crystal & system & functional & product-state bond length of the newly formed H–Ge bond [angstrom] & product-state bond length of the newly formed S–Ge bond [angstrom] \\
\hline
bare Ge(100), with buckled dimers (p(2×2)) & reaction H2S → SH* + H* (dissociative adsorption), periodic surface cell, 1.28 nm² & r2SCAN+rVV10 & 1.53 & 2.26 \\